Simulation summary

## the gas-phase dissociative ionization e⁻ + SiHMe(OEt) → SiMe(OEt)⁺ + H + 2 e⁻
B2GP-PLYP-D3(BJ)//ωB97X-D3(BJ) results
remark: not checked against measurements
Eth (thermochemical, 0 K): 9.96 eV